Formula & Symmetry & System & Method & Work function [eV] \\
\hline
TiTe3 & P2_1/m, no. 11 & (0 0 1) surface plane & r2SCAN+D4 & 4.79 \\
Rb3Sc8S12 & C2/m, no. 12 & (1 3 -3) surface plane & r²SCAN & 2.75 \\
TaNiPd2 & I4/mmm, no. 139 & (1 1 1) surface plane, no spin & r²SCAN & 4.51 \\
Ba3NTe & Cmcm & (001) surface & GGA-PBEsol & 2.21 \\